Simulation summary

Task: estimate the r2SCAN+rVV10 result for ZrO$_{2}$ (polar orthorhombic Pca2₁) doped with Sr on 3.12% of the cation sublattice and charge-balanced by vacancies on 1.56% of O sites (fully relaxed (zero stress), one Zr$_{31}$SrO$_{63}$ SQS realization, single ferroelectric domain, Voigt axes 1 ∥ long lattice vector and 3 ∥ P counted from fluorite) (remark: not checked against measurements).
Answer: stiffness coefficient C44 84 GPa, stiffness coefficient C55 81 GPa and stiffness coefficient C66 113 GPa

Q: What does HSE06 hybrid DFT give for polar orthorhombic (Pca21) Hf0.5Zr0.5O2 with Al on 6.25% of the cation sites and Ta on 6.25% of the cation sites (stress-free, one quasi-random Hf14Zr14Al2Ta2O64 cell, single domain, axis 1 the long one and 3 along the polarization as counted from fluorite) (remark: not checked against measurements)?
A: The stiffness coefficient C44 is 88 GPa, the stiffness coefficient C55 is 66 GPa and the stiffness coefficient C66 is 112 GPa.